Computed values

Within DFT-PBEsol, Co5PdGe2Si (Amm2) (at 3 GPa) is found to have a lattice constant a of 3.463 Å, a lattice constant b of 10.42 Å, a lattice constant c of 5.860 Å, a density of 9.024 g/cm³, a mean distance to the nearest neighbour of 2.277 Å and a mean distance from the Co site to its first shell of neighbours of 2.482 Å.
Within DFT-PBE, ordered Ge$_{0.25}$Si$_{0.75}$ (P3m1, trigonal) is found to have a lattice constant a of 3.903 Å, a lattice constant c of 6.444 Å, a density of 3.064 g/cm³, a mean distance to the nearest neighbour of 2.389 Å, a shortest distance from Si to its first shell of neighbours of 2.382 Å and a longest distance from Si to its first shell of neighbours of 2.441 Å.
Within DFT (LDA), chalcopyrite AgGaS$_{2}$ (I-42d, tetragonal) is found to have a lattice constant a of 5.590 Å, a lattice constant c of 10.50 Å, a density of 4.893 g/cm³, a mean distance to the nearest neighbour of 2.331 Å, a shortest distance from Ga to its first shell of neighbours of 2.287 Å and a longest distance from Ga to its first shell of neighbours of 2.287 Å. Experiment gives it a = 5.753, c = 10.28 Å (chalcopyrite) and a density of 4.72 g/cm³ (chalcopyrite, X-ray).
Hf$_{4}$CN$_{3}$ (Cmmm, orthorhombic) (-0.5% biaxial strain in the (001) plane) was studied in DFT-PBE, where its lattice constant a equals 6.441 Å, its lattice constant b equals 9.104 Å, its lattice constant c equals 3.246 Å, its density equals 13.40 g/cm³, its mean distance to the nearest neighbour equals 2.269 Å and its shortest distance from C to its first shell of neighbours equals 2.255 Å.
Within DFT-PBE, NbO$_{2}$ (C2/m, monoclinic) (-4.5% uniaxial strain along [001]) is found to have a lattice constant a of 13.29 Å, a lattice constant b of 3.920 Å, a lattice constant c of 6.561 Å, a density of 5.127 g/cm³, a mean distance to the nearest neighbour of 1.940 Å and a shortest distance from O to its first shell of neighbours of 1.785 Å. Experimentally, unstrained NbO2 (I41/a) has a density of 5.9 g/cm³ (single crystal, 293 K).
Ga$_{7}$P$_{6}$As (Imm2, orthorhombic) was studied in DFT-PBE, where its lattice constant a equals 3.918 Å, its lattice constant b equals 27.41 Å, its lattice constant c equals 5.534 Å, its density equals 4.184 g/cm³, its mean distance to the nearest neighbour equals 2.389 Å and its shortest distance from Ga to its first shell of neighbours equals 2.379 Å.
Ga5As3Sb2 (R3m) (+0.5% biaxial strain in the (0001) plane) was studied in DFT-PBE, where its lattice constant a equals 4.225 Å, its lattice constant c equals 51.34 Å, its density equals 5.128 g/cm³, its mean distance to the nearest neighbour equals 2.531 Å, its shortest distance from As to its first shell of neighbours equals 2.485 Å and its longest distance from As to its first shell of neighbours equals 2.559 Å.
Within rev-vdW-DF2, Sn$_{2}$Mo$_{2}$SSe$_{7}$ (P3m1, trigonal) is found to have a lattice constant a of 3.471 Å, a lattice constant c of 26.01 Å, a density of 6.207 g/cm³, a mean distance to the nearest neighbour of 2.643 Å, a shortest distance from Mo to its first shell of neighbours of 2.477 Å and a longest distance from Mo to its first shell of neighbours of 2.590 Å.